Computed values

* NbNi<sub>2</sub> (space group Cmcm), (110) facet, 7.7 Å thin film: HSEsol (remark: doubtful: it includes the strain energy of another functional's geometry) surface energy per unit area 2.54 J m-2
* SnTi<sub>2</sub>Zn (space group I4/mmm), (100) facet, 6.0 Å thin film: rev-vdW-DF2 (remark: doubtful: it includes the strain energy of another functional's geometry) surface energy per unit area 1.47 J m-2
* rock-salt HRu, (110) facet, 9.8 Å thin film: PBEsol surface energy per unit area 2.70 J m-2
* C<sub>2</sub>Nb<sub>2</sub>Zr (space group Immm), (100) facet, 8.1 Å thin film: PET-OMAD-S (machine-learned potential) surface energy per unit area 3.24 J m-2